First-principles data

- CsO6SbTe in No. 149: r²SCAN total magnetic moment per atom 0.00 Bohr magnetons per atom
- MnSn3Zr5 in No. 193: r²SCAN total magnetic moment per atom 0.00 Bohr magnetons per atom
- BrHLu in No. 166: r2SCAN+rVV10 formation enthalpy -1.36 eV per atom
- RbS3Ta in No. 186: r²SCAN formation enthalpy -1.31 eV per atom